{"formula": "tetragonal (P42/nmc) ZrO2 with Ti on 6.25% of the cation sites", "case": "clamped to the polar phase's (001) plane at -3% biaxial strain, in its own lowest orientation, one quasi-random Zr30Ti2O64 cell", "xc": "r2SCAN+rVV10", "ECN(Ti)": 4.3, "mean bond distance of Ti to its bonded neighbours [angstrom]": 1.885, "ECN(Zr)": 6.4, "mean bond distance of Zr to its bonded neighbours [angstrom]": 2.128, "ECN(O)": 3.1, "mean bond distance of O to its bonded neighbours [angstrom]": 2.109}
{"formula": "zinc blende SZn", "case": "vacancy–vacancy complex (V_S–V_S), in its lowest form at each charge", "xc": "hybrid DFT (HSE06)", "remark": "not checked against measurements", "defect level E(0/-2) − E_v, hydrostatic strain with ΔV/V₀ = +1.5% [eV]": 2.971, "ε(0/-2) − E_VBM for the lowest-energy orientation under [110] uniaxial stress at +1% strain [eV]": 2.909}
{"formula": "an O vacancy near the interface of amorphous Al2O3 on amorphous In3GaZn2O8", "case": "2.6 Å into the amorphous In3GaZn2O8 from interface 1, total charge 0, reaction: the O vacancy + H2 → 2 H on its cations", "xc": "DFT (r2SCAN)", "remark": "one path at one site in one model; the reactants have a lower arrangement; not checked against measurements", "E_IS relative to neutral site + H2(g) [eV]": 1.25}
{"formula": "Mo", "sg": "Im-3m", "case": "in tension along [210], other stresses relaxed", "xc": "DFT (r2SCAN)", "ε_trans along [001] at ε_axial = +1% [%]": -0.2, "ε_trans along [001] at ε_axial = +2.5% [%]": -0.4, "ε_trans along [001] at ε_axial = +5% [%]": -0.8, "ε_trans along [001] at ε_axial = +7.5% [%]": -1.2, "ε_trans along [001] at ε_axial = +10% [%]": -1.5, "ε_trans along [001] at ε_axial = +12.5% [%]": -2.0}
{"formula": "aminated m-HfO2(001) (3.8 bridging NH2, 3.8 bridging OH per nm²) with adsorbed CO", "case": "coverage 0.95 per nm², intact", "xc": "RPBE-D3//r2SCAN+rVV10", "remark": "not checked against measurements; the surface is metastable, as it has a lower form", "E_slab+ads − E_slab − E_ads,free [eV]": -0.28}
{"formula": "amorphous TiO2 with 4.1 OH/nm²", "case": "HfCl4 adsorbed on a full inhibitor layer of aniline (bound by aniline + OH* → C6H6N* + H2O; 2.7 per nm²), less one molecule per cell,, 1.46 nm² cell", "xc": "transition-state theory on r2SCAN+rVV10", "remark": "not checked against measurements; one patch of a glass that a learned potential made; with estimated vibrations", "Arrhenius activation energy for molecular desorption (250 °C) [eV]": 2.38, "log10 of the pre-exponential factor for molecular desorption in s⁻¹ at 250 °C": 17.8, "lg(k_des/s⁻¹), molecular desorption, T = 150 °C": -10.6, "lg(k_des/s⁻¹), molecular desorption, T = 250 °C": -5.1, "lg(k_des/s⁻¹), molecular desorption, T = 350 °C": -1.5}
{"formula": "gas-phase reaction VO(OtBu)3 → VO(OtBu)2 + OtBu", "xc": "ωB97M(2)//PBE0-D3(BJ)", "remark": "not checked against measurements", "ΔH_diss(298 K) of the bond [kJ/mol]": 395.6}
{"formula": "a-In–Ga–Zn–O with cation ratio In:Ga:Zn = 1:1:2", "case": "Ga atom (bonded to 4 O at 1.82 to 1.86 Å), defect-free, quenched sample 5", "xc": "HSE06 on r2SCAN geometries", "remark": "such values missed their lab check; a learned potential made the glass", "gallium-71 quadrupolar coupling C_Q [MHz]": 10.6}